Computed values

Crystal & Space group & Case & Functional & Result \\
\hline
Ga2PdMn & P4/mmm, tetragonal & (1 1 0) slab, 3.9 Å film & hybrid DFT (HSE06) & total magnetic moment per atom 1.0 μB/atom \\
LaBiFe2O6 & R32 & - & DFT (r2SCAN) & crystallographic density Dx 7.613 g cm⁻³; average nearest-neighbor distance 2.080 angstrom; cell length a 5.603 angstrom; length of lattice vector c 13.37 angstrom; mean nearest-neighbour (NN) distance of lanthanum for a coordination number of 9 2.656 angstrom; mean nearest-neighbour (NN) distance of bismuth for a coordination number of 9 2.633 angstrom \\
Ni5PdCo & R3m, rhombohedral & (11-20) slab, 3.8 Å film & DFT (r2SCAN) & total magnetic moment per atom 0.9 μB/atom \\
HfCrAs2 & P-3m1, trigonal & - & r2SCAN+rVV10 & DOS within ~0.4 eV of EF 0.415 states/eV per atom; largest local magnetic moment (spin contribution) 3.161 μB \\
Ga5Al2As2Sb5 & P1 & - & PBEsol+D3(BJ) & calculated energy gap between occupied and unoccupied states 0.084 eV \\
Ni3Pt4W2 & - & thin (100)-oriented layer, about 8 Å thick (on the ordered crystal's own axes) & DFT (r2SCAN) & work function 4.3 eV \\
Al4CuNi2 & C2/m, monoclinic & palladium at the nickel position (Pd_Ni) (site 2 of 2), 12.5% Pd & hybrid DFT (HSE06) & DOS within ~0.4 eV of EF 0.228 states/eV per atom \\
HCdOF & Pmn2_1, orthorhombic & (1 0 0) slab, 12.1 Å film & SevenNet-l3i5 (machine-learned potential) & E_surf 0.6 J m⁻² \\